At the HSE level, a Si vacancy near the interface of pseudomorphic Si0.75Ge0.25 on Si(001) (3.4 Å into the Si from interface 1) (remark: one site in one model; shallow levels aren't counted; a nearby site is lower; a lower state of another sort isn't counted) shows a q(EF = E_VBM), Si0.75Ge0.25 of 0.00 e and a stable charge state at the CBM of Si0.75Ge0.25 of -2 e.

At the RPBE//r2SCAN+rVV10 level, the etch step (*O)3SiF + HF(g) + NH3(g) → (*O)2SiF2 + *OH + NH3(g) (HF breaking the Si-O back bond, with NH3 as the proton's relay) on α-quartz SiO2(10-10) with 7.6 × 10¹⁴ vicinal silanols cm⁻² (cell area 1.31 nm²) (remark: r2SCAN+rVV10 missed its lab check on barriers; a better way to the gas may need less; a higher saddle may lie on the way; a proton is already shared or passed in the adsorbed state; the reference surface relaxed to a lower form) shows an overall activation energy (maximum energy rise from any state to any later state, desorption included) of 2.18 eV.

At the r2SCAN with a full core hole level, an O atom (neighbours Zn at 2.03 Å (which has 5 O), Zn at 2.06 Å (5 O), In at 2.08 Å (5 O), In at 2.32 Å (5 O)) in amorphous oxide with a metal composition of In:Ga:Zn = 5:1:3 (no defects, quench #6, broadening = 1 eV, energy calibrated to expt. ZnO peak) (remark: such values missed their lab check; a learned potential made the glass) shows an O K-edge NEXAFS peak position (5th of 5) of 544.6 eV.

At the transition-state theory on RPBE with PBEsol's prefactor level, C_1 on Mo(100) (remark: the same calculation in r2SCAN+rVV10 missed its lab check on barriers; probably depends on the cell's size) shows a hopping rate per path in the easiest direction at 25 °C of 1.4e-16 s⁻¹, a hopping rate per path in the easiest direction at 100 °C of 9e-11 s⁻¹, a hopping rate per path in the easiest direction at 250 °C of 0.00039 s⁻¹ and a hopping rate per path in the easiest direction at 400 °C of 1.9 s⁻¹.

According to DD-PBE0 on HSE06 geometries, a pair made of chlorine replacing oxygen and yttrium replacing aluminum in alpha-Al2O3 (charge 0, spin 1/2, about C1 symmetry, nucleus: Al with 6 O at 1.83 to 2.02 Å, 2.89 Å from the atom with the most spin) (remark: this charge is never the stable one; the isotropic part lacks core polarization) has a ²⁷Al isotropic hyperfine coupling constant of 14.4 MHz and a ²⁷Al dipolar hyperfine coupling b (A∥ = a_iso + 2b) of 0.43 MHz.

At the PBE0-D3(BJ) on r2SCAN+rVV10 geometries level, the reaction Ta-N + H2 → Ta-H + H-N of one molecule with one Ta-N bond in vitreous Ta3N5 (for one 2.01 Å bond chosen as representative, with 6 N around the Ta under attack and 4 Ta around the leaving N, at 87°, 94° and 152° to the bond) (remark: a learned potential made the glass) shows a calculated zone-center band gap of the bare supercell before adding the molecule of 3.08 eV and a calculated Γ–Γ gap of the periodic cell at the reactant-complex geometry of 3.07 eV.

At the r2SCAN on HSE06 geometries level, a pair made of nitrogen replacing oxygen and nitrogen replacing oxygen in bixbyite O3Y2 (charge -1, spin 1/2, about C2 symmetry, nucleus: Y with 1 N at 2.29 Å and 5 O at 2.29 to 2.34 Å, 2.29 Å from the atom with the most spin, mean of 2 alike) (remark: this charge is never the stable one; the isotropic part lacks core polarization) shows a ⁸⁹Y isotropic hyperfine coupling constant of 2.68 MHz and an Y-89 axial HFCC b (A∥ = a_iso + 2b) of -0.29 MHz.

At the r2SCAN with half a core hole level, an O atom (of a hydroxyl; neighbours Zn at 1.87 Å (which has 4 O), Zn at 1.93 Å (4 O); H at 0.972 Å; 0.97 Å from the defect) at interstitial H (charge +1; as a hydroxyl; nearest metals Zn at 2.4 Å, Zn at 2.5 Å, Ga at 2.6 Å, Zn at 2.7 Å and Ga at 3.4 Å) in amorphous Ga-Zn oxide (Ga:Zn = 1:2) (remark: such values missed their lab check; a learned potential made the glass; includes a lasting rearrangement of the glass) shows a chemical shift of the O K absorption edge onset vs. the same atom with the defect absent of 2.53 eV and an E_centroid(with defect) − E_centroid(without defect) for the same atom's O K-edge absorption of 1.34 eV.

According to HSE, an O vacancy near the interface of m-ZrO2(001) on a-SiO2 (depth 0.8 Å into m-ZrO2 measured from interface 2, 2 Zr neighbours) (remark: one site in one model; this method missed its lab check) has an effective correlation energy U_eff at charge state +1 of 0.60 eV and an effective correlation energy U_eff at charge state 0 of 0.69 eV.

According to rev-vdW-DF2//r2SCAN+rVV10, the reaction Pb* + 2 F* + 2 SiH4(g) → Pb vacancy + PbH2(g) + 2 SiH3F(g) at a top Pb atom (originally bonded to 7 F) on β-PbF2 (111) facet (1.35 nm² supercell) (remark: r2SCAN+rVV10 missed its lab check on which materials etch; may include a rearrangement of the surface; the vacancy's form may be peculiar to r2SCAN+rVV10) has a net reaction energy per atom removed of 3.33 eV.

At the PBE0-D3(BJ)/SMD//B3LYP-D4 with no outer waters level, the complex formation equilibrium C3H4N2 + [Pt(C3H4N2)(H2O)3]²⁺ ⇌ [Pt(C3H4N2)2(H2O)2]²⁺ + H2O in aqueous medium (ligand, in any protonation state: pyrazole) (remark: the same calculation in ωB97M-V/SMD missed its lab check; the method's mean absolute error on like measurements is 10.0 log units) shows a lg K for complex formation at 25 °C of 14.0.

According to r2SCAN+rVV10, GaN(10-10) whose top Ga and N atoms carry one NH2 and one H respectively, after Cl has displaced 1.0 NH2 per nm² (0.99 nm² supercell) has a valence-band maximum (VBM) of the upper half-slab on the absolute vacuum scale of -5.70 eV and an E_LUMO − E_vac for the upper half of the slab of -2.89 eV.

According to LC-ωPBE-D3(BJ)/SMD//B3LYP-D4, Si–O bond cleavage in SiF3-OSi(OH)3 (a cluster model of SiO2) by OH⁻ in aqueous solution (extra explicit waters: 2, etchant: 1 M, mechanism: associative) (remark: this method missed its lab check) has a Gibbs free energy of activation ΔG‡ at 25 °C for the greatest climb from the reactants or any previously reached minimum of 69.6 kJ mol⁻¹ and a log10 of the per-bond transition state theory rate in s⁻¹ at 25 °C in 1 M etchant of 0.6.

According to RPBE//r2SCAN+rVV10, the reaction Hf(TMEDA)* + 4 F* → Hf vacancy + HfF4(TMEDA)(g) (TMEDA = tetramethylethylenediamine) at a top Hf atom (originally bonded to 6 F; already out on the surface, 6.3 Å from its lattice site) on fluorine-terminated m-HfO2(-111) with a F surface density of 18.3 nm⁻² (reconstructed surface, 1.31 nm² cell) (remark: not checked against measurements; the surface has many rebuilt forms, and lower ones may exist; the surface is metastable, as it has a lower form) has a desorption energy of the volatile etch product of 0.25 eV.

At the r2SCAN on HSE06 geometries level, Au on Si's site next to interstitial Fe in diamond cubic Si (Fd-3m) (charge +1, spin 1, about Cs symmetry, nucleus: Si with 3 Si at 2.36 to 2.38 Å, 1 Au at 2.49 Å and 1 Fe at 2.57 Å, 2.57 Å from the atom with the most spin, mean of 2 alike) (remark: may be spin-contaminated; the isotropic part lacks core polarization) shows an isotropic hyperfine constant a(²⁹Si) of 14.9 MHz and an axial component b of the ²⁹Si hyperfine tensor (A∥ = a + 2b) of 5.71 MHz.

At the PBEsol ΔSCF on HSE06 geometries level, a Ga atom (bonded to 2 N at 1.92 to 1.95 Å and 2 O at 1.93 to 1.97 Å; 1.8 Å from the defect's centre; 0.9 Å into the GaN from the interface at the Ga face (0001) of GaN) at an N vacancy (charge +3; 1.5 Å into the GaN from the interface at the Ga face (0001) of GaN) in a stack of Al2O3 on GaN(0001) (remark: atoms' shifts narrowly missed their lab check; one small model of the interface; the glass has partly ordered; includes a wider rearrangement of the stack; atoms move off their sites) shows a Ga 2p core-level shift (CLS) from the mean binding energy inside the GaN in the absence of the defect of 1.74 eV, an initial-state contribution to the Ga 2p core-level shift relative to the mean line position inside defect-free GaN of 1.47 eV and a screening contribution to the Ga 2p core-level shift, referenced to the average inside the GaN without the defect of 0.27 eV.